Crystal & System & Functional & Remark & Photon energy of vertical emission on electron capture at charge -1, if radiative [eV] & Vertical electron photoionization energy of the defect in charge state -2 [eV] \\
\hline
monoclinic HfO2 & point defect C_O, oxygen site having 4 hafnium neighbours, mean distance 2.20 Å, excess of spin-up over spin-down worth 1 μB at charge -1 and 0 μB at charge -2 & HSE & one charge is never the lowest (negative U); such energies were too low in their lab check & 1.75 & 3.70 \\